First-principles data

Compound & Space group & Functional & Remark & Result \\
\hline
Li$_{3}$Pd$_{2}$ZnSi$_{2}$ & R3m & r2SCAN meta-GGA & - & volume per atom 13.1 Å^3/atom \\
PbSiO$_{4}$ & I4$_{1}$/amd & HSE06 hybrid DFT & - & computed min. direct gap 2.10 eV; mass per unit volume 7.23 g/cc; energy above the convex hull of competing phases 177 meV per atom \\
NiCoO$_{2}$ & R-3m & r2SCAN+U & - & net spin moment 0.25 Bohr magnetons per atom \\
NaZn$_{2}$ScO$_{4}$ & R-3m & a calculation of effective masses (r2SCAN on HSE06's structure, without spin-orbit coupling) & - & smallest principal effective mass of holes 1.30 m_e; highest hole effective mass in any crystal direction 10.16 m_e; vertical energy spacing from the valence band edge to the next band below 0.00 eV; minimum CB to CB+1 separation ΔE$_{min}$ around the CBM 1.25 eV; minimum splitting between the top two valence bands near the VBM 0.00 eV \\
ThGeTe$_{4}$ & Cmc2$_{1}$ & HSE06+D3 & - & enthalpy of formation -0.75 eV per atom \\
CsPtPb & P21/m & PBEsol with the coupling to phonons & - & electronic heat capacity coefficient γ$_{el}$ 4.85 mJ/(mol K²) \\
BaTiGe$_{3}$O$_{9}$ & P-6c2 & r2SCAN meta-GGA & without LO-TO splitting & ω$_{max}$(Γ) 934 1/cm \\
HgTiO$_{3}$ & R3c & r2SCAN meta-GGA & - & hydrostatic piezoelectric coefficient d$_{h}$ 26.4 pC/N; minimum principal strain per unit electric field along the polar axis 5.9 pC/N; max. piezoelectric shear coefficient d$_{shear}$ 117.8 pC/N; maximum thickness-shear electromechanical coupling coefficient k² 38.4 % \\
ordered Ba$_{0.8}$Ca$_{0.2}$O & I4 & HSE06 hybrid DFT & - & computed min. direct gap 3.60 eV \\
RbNaZrSe3 & C2/c & r2SCAN+rVV10 & - & volume per atom 30.1 Å^3/atom \\
LaThH$_{8}$ & P4/mmm & DFT (PBE) & - & mass per unit volume 7.11 g/cc; energy above the convex hull of competing phases 229 meV per atom; cohesive energy (E$_{coh}$) 3.09 eV per atom; DOS at E$_{F}$ 0.16 per eV per atom \\
NiHfTe$_{2}$ & P3m1 & r2SCAN meta-GGA & - & volume per atom 26.7 Å^3/atom \\